Simulation summary

At the PBEsol level, ordered Hf0.25Zr0.25Ti0.5N in P4mm, tetragonal shows a C33 of 577.9 GPa, a C44 of 137.7 GPa, a polycrystalline Poisson's ratio ν (Hill average) of 0.238, an isotropic aggregate VP of 7.816 km/s, an aggregate shear-wave velocity VS of 4.583 km/s and a Debye temperature ΘD from the average sound velocity of 689.0 K.